Calculated properties

At the r2SCAN level, the point defect In_Zn in ZnCr4C2P [P-6m2, hexagonal] (1 in 4) (remark: doubtful) shows a density of states within about 0.4 eV of the Fermi level of 0.639 states/eV per atom, a spin polarisation near the Fermi level of 33.83 %, a net spin moment of the cell of 13.42 μB and a largest spin moment on one atom of 2.082 μB.

At the r2SCAN level, the neutral point defect In_Ti in Ti-Ag-In compound Ti4AgIn3 [I4/mmm, tetragonal] (32-atom cell) shows a density of states within about 0.4 eV of the Fermi level of 0.909 states/eV per atom.

According to PBEsol, Sr2Pd4GeBi3 [P-4m2] has a density of states within about 0.4 eV of the Fermi level of 0.502 states/eV per atom.

According to r2SCAN, the point defect C_B in HfV2B6 (hafnium vanadium boride) [P-31m, trigonal] (1 in 18) has a density of states within about 0.4 eV of the Fermi level of 0.436 states/eV per atom.

At the r2SCAN+SOC level, the neutral point defect V_Se in Sc6GeSe2S3 [C2/m, monoclinic] (36-atom cell) shows a density of states within about 0.4 eV of the Fermi level of 0.456 states/eV per atom.

According to r2SCAN, a neutral Rh-on-Zr antisite in Zr2TiRh3 [Immm] (36-atom cell) has a density of states within about 0.4 eV of the Fermi level of 0.549 states/eV per atom.

According to PBEsol, the Ni-Zn-Al compound Ni5ZnAl2 [Cmmm, orthorhombic] has a density of states within about 0.4 eV of the Fermi level of 0.451 states/eV per atom.

According to HSE06, the Nb-Mn-Rh compound Nb6MnRh [Pm-3, cubic] has a density of states within about 0.4 eV of the Fermi level of 0.599 states/eV per atom.